Computed values

Task: estimate the r²SCAN result for interstitial H in the HfSiO4/Si(001) interface region (3.7 Å into the Si from interface 1, the upper (001) face of Si against HfSiO4, bonded to 2 Si at charge +1, bonded to 1 Si at charge -1) (remark: one site in one model; its depth differs with its charge; the same calculation in HSE06 missed its lab check).
Answer: effective correlation energy U (charge 0) -0.55 eV

Task: estimate the r2SCAN ΔSCF on r2SCAN+rVV10 geometries result for an N atom (bonded to 2 C and Hf) of intact adsorbed HfCp(NMe2)3 on uncovered (110) face of tantalum (coverage 0.81 per nm²) (remark: not checked against measurements; partly dissociated, with a bond stretched by over 18%).
Answer: initial-state part of the N 1s shift (relative to N bonded to 2 C and Hf in gaseous HfCp(NMe2)3, a mean over 3 such atoms, after adding the adsorbate-free surface's work function) 1.97 eV

Q: What does HSE06 on r2SCAN+rVV10 geometries give for layered hexagonal (held flat) GaN with Mg on 8.33% of the cation sites and Ge on 8.33% of the cation sites (stress-free, one quasi-random Ga40Mg4Ge4N48 cell) (remark: this method missed its lab check)?
A: The theoretical band gap (counting any defect levels) is 2.48 eV.

Q: What does HSE06 give for a vacancy on the Sc sublattice in cubic Sc2O3 (on the Sc site with 6 O neighbours at a mean 2.12 Å, net spin 0 μB at charge +1 and 1 μB at charge 0) (remark: the spin is unsure; may be a broken-symmetry spin state; such energies were too low in their lab check)?
A: The vertical emission energy if radiative (electron capture at charge +1) is 3.52 eV and the vertical photoionization energy (hole release from charge +1) is 2.19 eV.

Q: What does GGA-PBEsol give for the band of the symmetric Si-C stretch of CH3 bonded to Si (mixed with the symmetric Si-O stretch of O bonded to two Si; one mode per cell) at the reacting site before the step O-SiMe3* + WF6 → O-WF5* + SiMe3F (earlier: SiMe3(NMe2) binds at O-H and loses NMe2 as HNMe2) on alpha-cristobalite SiO2 (101) surface carrying 4.9 × 10¹⁴ single silanols/cm² (1.6 nm² cell) (remark: not checked against measurements; less sure, as it couples to atoms that were held)?
A: The infrared intensity (per cell, field normal to the surface) is 2.7 km/mol.

Task: estimate the r²SCAN result for Sn incorporated on the Mo sublattice in Mo2C (space group Pbcn, no. 60) (rich limits set by the pure elements or spontaneous vacancies, ignoring other compounds) (remark: not checked against measurements).
Answer: solution energy (Mo-rich, Sn from bulk Sn) 3.04 eV and solution energy (C-rich, Sn from bulk Sn) 2.78 eV

Q: What does optB86b-vdW on r2SCAN geometries give for Bi impurity in Al (space group Fm-3m, no. 225) (remark: the same calculation in r2SCAN missed its lab check on differences between solutes)?
A: The equilibrium activation energy of diffusion by vacancies, from its most stable site is 0.66 eV.

Task: estimate the binary-encounter-Bethe (BEB) theory on G0W0 levels//ωB97X-D3(BJ) result for gaseous Ru(allyl)(cod) (name: (allyl)(1,5-cyclooctadiene)ruthenium) (remark: not checked against measurements).
Answer: peak total electron-impact ionization cross section 38.9 Å² and electron energy at the peak of the ionization cross section 70 eV